Simulation summary

HSE06+D3(BJ) predicts that In_V (site 2 of 2) in monoclinic TaV₂SnS₈ (P2/m, no. 10) (1 in 4) (remark: doubtful: it includes the strain energy of another functional's geometry) has a substitution energy E_sub of 2.5 eV.
PBEsol gives the (100) surface of KMnTe2 (I-4m2) (6.4 Å film) an E_vac − EF of 3.8 eV.
PET-MAD-S 1.6+D3(BJ) (machine-learned potential) predicts that HfSnS4 (Imma) has a Debye temperature from elastic wave velocities of 275.2 K.
SevenNet-l3i5+D3(BJ) (machine-learned potential) predicts that the (100) surface plane of orthorhombic Ti₃Pt₂NiSi₃ (Imm2, no. 44) (8.1 Å film) has a surface energy per unit area of 2.3 J/m2.
r2SCAN gives cubic MoPd₁₂ (Im3̄, no. 204) an electronic DOS in a window of about ±0.4 eV centered on the Fermi energy of 1.121 states/eV per atom.
SevenNet-l3i5 (machine-learned potential) gives cubic K₄Ba₄Hg₄Bi₃Sb (P4̄3m, no. 215) a Voigt–Reuss–Hill shear modulus of 5.93 GPa, an isotropic Young's modulus in the Voigt–Reuss–Hill (VRH) scheme of 16.19 GPa, a largest normal-mode wavenumber at the simulation cell's Brillouin-zone center of 105.6 cm⁻¹, an E_mix (ref. KBaHgBi and KBaHgSb, both F4̄3m) of -0.657 meV atom⁻¹, a Poisson's ratio (Voigt–Reuss–Hill average) of 0.365 and a polycrystalline longitudinal elastic wave velocity vl of 2.155 km s⁻¹.
PBEsol predicts that the (010) surface of Co2V2O7 (C2/m) (12.7 Å film) has a surface energy per unit area of 0.5 J/m2.
PBEsol predicts that Va_Ni⁰ (site 3 of 7) in monoclinic CoNi₇Ge₄ (Pm, no. 6) (24-atom cell) has an electronic DOS in a window of about ±0.4 eV centered on the Fermi energy of 0.528 states/eV per atom.
HSE06 gives rock-salt CaSe a volume of 26 Å3/atom.
PET-OMAD-S (machine-learned potential) predicts that the (101̄0) surface plane of trigonal Mo₂PtC (P3̄m1, no. 164) (5.0 Å film) has a surface energy per unit area of 2.2 J/m2.
optPBE-vdW predicts that the (001) surface plane of orthorhombic TlI₃ (Pnma, no. 62) (9.6 Å film) has an ionization potential (IP) of 6.3 eV.
r2SCAN+SOC gives tetragonal Ag₂ZnAlTe₄ (I4̄, no. 82) an electronic DOS in a window of about ±0.4 eV centered on the Fermi energy of 0.473 states/eV per atom.
PBEsol gives the (100) surface plane of tetragonal UNi₂As₂ (P4/nmm, no. 129) (8.3 Å film) a mean NN distance of 2.409 Å, a separation of the film's two opposite outermost atomic planes of 6.952 Å and a shortest interatomic distance d_min of 2.303 Å.
LDA gives Al3N2P (Cm) a calculated HOMO-LUMO energy gap ΔEHL of 0.097 eV.
HSE06 gives the (100) surface plane of tetragonal BaAg₄Sb₂ (P4₂/mnm, no. 136) (12.7 Å film) an E_vac − EF of 4.2 eV.
GW (G0W0@r2SCAN) predicts that cubic Ba₂MgH₆ (Fm3̄m, no. 225) has a calculated maximum bandgap in the neighbourhood of the Fermi energy of 4.109 eV and a calculated HOMO-LUMO energy gap ΔEHL of 4.109 eV.